First-principles data

reaction Ru(PhEt)(chd)* → Ru(cyclo[CH2CHCHCHCHCH])(PhEt)* + H* on Ru(0001) precovered with 7.5 O per nm², 1.59 nm² cell, PhEt: ethylbenzene, chd: 1,3-cyclohexadiene
functional: r2SCAN+rVV10//rev-vdW-DF2
remark: the same calculation in rev-vdW-DF2 missed its lab check on clean surfaces' barriers; any barrier to entering the layer is left out
transition-state energy referenced to the vapor-phase reactant: -1.36 eV

bare NiSi(010), in the setting Pnma, whose b is the shortest axis, Cl atom (bonded to Si, and to Ni of the surface; one of 2 alike) of intact adsorbed SiH2Cl2, coverage 0.89 per nm²
functional: r2SCAN+rVV10
remark: the thin slab distorts; the surface is metastable, as it has a lower form; at best metastable, as a reacted form is lower
r(Cl-Si): 2.29 angstrom
Cl–Ni(surf) bond length: 2.33 angstrom
height h above the top non-H atom of the adsorbate-free slab: 2.3 angstrom

SiCH₃* dissociation to CH₃* + Si* at the Si-terminated CoSi₂(111) surface
functional: harmonic transition-state theory on r2SCAN+rVV10//rev-vdW-DF2
remark: the same calculation in rev-vdW-DF2 missed its lab check on barriers
lg(k_fwd/s⁻¹) at 200 °C: -6.8
lg(k_fwd/s⁻¹) at 300 °C: -3.4
lg(k_fwd/s⁻¹) at 400 °C: -1.0
log10 kb (s⁻¹ per site, unit coverages) at 300 °C: 1.2

In(CH3)3/Ta(110) (clean surface), coverage 0.81 per nm², intact
functional: r2SCAN+rVV10
remark: this method missed its lab check; at best metastable, as a reacted form is lower in r2SCAN+rVV10
Ead (negative values indicate attraction to the surface): -2.56 eV

HBr adsorbed on Al-terminated γ-TiAl(110)
functional: rev-vdW-DF2
remark: this method missed its lab check
adsorption energy, with more negative values meaning stronger binding: -0.29 eV

H_i in a-In-Ga-Zn-O (In:Ga:Zn = 5:1:6), Fermi level at the conduction band minimum, against ½H2
functional: DD-PBE0
remark: a learned potential made the glass; the activation energy is too high, to judge by measurements
spread (σ) between samples of the lowest formation energy plus long-range migration barrier, charge +1: 0.11 eV

adsorbed Zn(C₂H₅)Cl on Ir(111)
functional: optB88-vdW//rev-vdW-DF2
remark: the same calculation in rev-vdW-DF2 missed its lab check; a bond is so stretched that an adsorbate may be little more than its pieces; some starts fell apart, so it may be short-lived
adsorption energy, with more negative values meaning stronger binding: -1.65 eV
formation energy w.r.t. Zn(s) + CH₄(g) + HCl(g) + H₂(g): -0.45 eV

free-standing (1̄11) slab of monoclinic (P21/c) ZrO₂ with 5 cation layers, with 4 × (O replaced by NH) on each face per 44 Å² cell
functional: r2SCAN+rVV10
remark: not checked against measurements; sensitive to the arrangement of H; the k-mesh can miss a band edge
electron affinity from the bulk CBM, averaged over both surfaces: 1.30 eV